Simulation summary

formula; space group; case; method; result
hexagonal SiC; P6₃mc; Si_i at the 90° C-core Shockley partial in the basal plane, 4H polytype, Burgers vector 1/3⟨1-100⟩, line along ⟨11-20⟩, glide plane (0001), core structure: glide set, with the double-period reconstruction, one defect per 12.3 Å of line; r2SCAN; "distance r from the core center, most stable site, charge state +1 0.6 angstrom; excess Voronoi cell volume in the defect-free core at its preferred segregation site (charge state +1) -1.0 %"
hexagonal GaN; P6₃mc; Ga vacancy at the a-type threading edge dislocation, Burgers vector 1/3⟨11-20⟩, line along [0001], glide plane (1-100), core structure: 5/7 ring, one defect per 10.4 Å of line; r2SCAN; distance r from the core center, most stable site, charge state +1 1.2 angstrom
cubic W; Im3̄m; interstitial tungsten atom at the 1/2⟨111⟩ screw dislocation, dislocation with b = 1/2⟨111⟩ lying along ⟨111⟩, defect–image distance 8.2 Å along the line; PBEsol; "distance of the lowest-energy site from the dislocation core centre 1.4 angstrom; percentage excess in Voronoi volume at its preferred site in the pristine core 2.8 %"
Ir; Fm-3m; interstitial Ir at the 1/2⟨110⟩ 60° dislocation, Burgers vector 1/2⟨110⟩, line along ⟨110⟩, glide plane (111), one defect per 8.1 Å of line; PBEsol; "distance of the lowest-energy site from the dislocation core centre 7.4 angstrom; percentage excess in Voronoi volume at its preferred site in the pristine core 2.7 %"